Compound, Space group, Case, Method, Result
tetragonal PrZnSbO(102) surface, P4/nmm, terminated by ZnO over Sb, DFT-r2SCAN, displacement of surface oxygen atoms away from the middle of the slab -0.20 angstrom; displacement of surface zinc atoms away from the middle of the slab -0.37 angstrom
triclinic Ge7Si9(1-20) surface, P1, "terminated by Ge4Si4 over Ge3Si5, from the bulk band edges", DFT-HSE06, IP 5.00 eV
CuGaO2, Pna21, "(100) surface, ending in O over Ga, O and Cu, from the bulk band edges", DFT-r2SCAN, IP 5.07 eV
monoclinic RbTi2Br9, P2/c, Ba dopant on a Rb site (Ba_Rb), r2SCAN+rVV10 with HSE06 band edges, number of unpaired electrons (q = +1) 0.00; number of unpaired electrons (q = 0) 1